the Ba2LaNbO6 (001) surface in C2/m (top layer a half-occupied layer of La, then O, from the bulk band edges) was studied in HSE06, where its ionization potential (IP) equals 3.81 eV.

the Rb2Ag(SCN)3 (010) surface in P21/c (top layer Rb, then N, from the bulk band edges) was studied in r²SCAN, where its ionization potential (IP) equals 4.75 eV.

The (01-12) surface of CoMoF6 in R-3 (ending in half a plane of F over 2 F and CoMo, from the bulk band edges) was studied in HSE06, where its ionization potential (IP) equals 7.76 eV.

the α-BaZn2As2 (100) surface in Pnma (top layer a half-occupied layer of Ba, then As, Zn, Zn, As, As, Zn, Zn, As, 2 Ba and As, from the bulk band edges) was studied in HSE06, where its ionization potential (IP) equals 2.74 eV.

Within HSE06, the K2SmP2S7 (001) surface in C2 (top layer K, then S, from the bulk band edges) (remark: 4f levels left out) is found to have an ionization potential (IP) of 5.44 eV.

Within r2SCAN+rVV10, the MgHg3Se4 (110) surface in I-42m (top layer MgHgSe2, then Hg2Se2, from the bulk band edges) is found to have an ionization potential (IP) of 5.69 eV.

The (10-10) surface of SrMoAsO6 in P312 (ending in As over 2 O, from the bulk band edges) was studied in HSE06, where its ionization potential (IP) equals 5.76 eV.

the Ba2Cu(PO4)2 (001) surface in C2/m (top layer O, then O and Ba, from the bulk band edges) was studied in r²SCAN, where its ionization potential (IP) equals 5.77 eV.